{"compound": "trigonal InMnVF₆", "space_group": "P312", "system": "(11-20) slab, 5.5 Å thin film", "method": "GGA-PBEsol", "ionization energy [eV]": 4.20}
{"compound": "orthorhombic CoTeO₃", "space_group": "Pnma", "system": "(001) slab, 7.9 Å thin film", "method": "r²SCAN", "remark": "not the ground state", "ionization energy [eV]": 5.16}
{"compound": "orthorhombic CaAg₂SiSe₄", "space_group": "I222", "system": "(100) slab, 14.1 Å thin film", "method": "r²SCAN", "ionization energy [eV]": 5.24}
{"compound": "orthorhombic Ca₂SnSe₄", "space_group": "Pbam", "system": "(010) slab, 5.8 Å thin film", "method": "r²SCAN+SOC", "ionization energy [eV]": 5.32}